Computed values

PBEsol gives ordered CdS<sub>0.8</sub>Te<sub>0.2</sub> (space group R3m) (+1.5% uniaxial strain along [0001]) a lattice constant a of 4.191 angstrom, a lattice constant c of 52.58 angstrom, a density of 5.095 g/cm3, an avg. NN distance r<sub>NN</sub> of 2.557 angstrom, a minimum distance from Te to its nearest neighbors of 2.744 angstrom and a d<sub>max</sub> from Te to its first coordination shell of 2.820 angstrom.